Calculated properties

free-standing (001) slab of monoclinic (P21/c) HfO2 with 6 cation layers, 2×1 cell, bare, doped with 2 La for Hf and 1 O vacancy per 53 Å² cell, dopants in the second cation layer
functional: r2SCAN+rVV10
remark: not checked against measurements
ECN_av(La): 6.15
mean La–ligand bond length: 2.428 Å
mean net atomic charge of La from Bader analysis: 2.12 e
shortest interatomic distance d(La–La): 3.60 Å
distance from the O vacancy to the nearest La atom: 1.67 Å
mean change in the vectors of bonds distant from the dopant sites: 0.03 Å